{"compound": "HgCdZnF6", "space_group": "P-31c, no. 163", "method": "r²SCAN", "average Bader volume of Hg [Å³]": 18.5, "average Bader volume of Cd [Å³]": 14.7, "average Bader volume of Zn [Å³]": 8.5, "average Bader volume of F [Å³]": 14.0}
{"compound": "ordered Ga0.25Al0.75P", "space_group": "P-43m, no. 215", "method": "r²SCAN", "modulus of rigidity (G) [GPa]": 52.9, "tensile modulus [GPa]": 133, "ν": 0.25, "mass density [g/cm^3]": 2.78, "hydrostatic bulk modulus [GPa]": 89.6, "A_U": 0.49}
{"compound": "Ba3InTi2O9", "space_group": "P-3m1, no. 164", "method": "r²SCAN", "magnitude of the Ti quadrupole coupling constant [MHz]": 2.93, "highest ν_NQR(Ti) [MHz]": 0.629}
{"compound": "NaCuZr2Se5", "space_group": "Cmcm, no. 63", "method": "r2SCAN shifted to the HSE06 gap", "calculated onset–gap separation (E_onset − E_gap) [eV]": 0.35, "direct absorption onset at α = 10 μm⁻¹ [eV]": 2.18, "direct absorption coefficient at 589 nm [per μm]": 9.8, "η_max of an ideal 0.5 μm thick solar cell (direct transitions only) [%]": 23.0}